Computed values

rev-vdW-DF2 gives GeBi2Sb2Te7 [P3m1] (remark: doubtful: the gap is so narrow that the bands may be inverted) a CBM effective mass of 0.11 m₀.